- orthorhombic Ta2Mn2IrRh3 (Fmmm): r2SCAN (remark: doubtful: it relaxed to a cell whose proportions differ from the given one's by over 8%) K0 232 GPa
- Al5As4Sb (R3m): MGGAC effective mass of electrons 0.34 m_0
- monoclinic K2YBiS4 (P2/m), +2.25% uniaxial strain parallel to [100]: evGW0@PBEsol calculated bandgap 3.23 eV
- tetragonal In4NPAs2 (I-4): PET-OMat-S (machine-learned potential) average volume per atom 24.7 Å³/atom
- L12 Mn3Ge, under biaxial strain of +1% in the (001) plane: PET-OMat-S (machine-learned potential) (remark: without LO-TO splitting) ω_max(Γ) 305 cm⁻¹
- monoclinic ordered K0.5Na1.5HOCl (Pm): LDA (remark: doubtful: it includes the strain energy of another functional's geometry) mixing energy relative to K2HOCl and Na2HOCl in the P21/m structure 16.16 meV/atom
- tetragonal TiVGe (I4/mmm): rev-vdW-DF2 average DOS within approximately ±0.2 eV of the Fermi level 0.596 states/eV per atom
- monoclinic Ag2ZnSiO4 (Pc), under biaxial strain of -1.5% in the (001) plane: HSE06 calculated smallest direct gap 2.364 eV, E_strain 2.052 meV/atom, mean in-plane stress (negative in compression) -1.620 GPa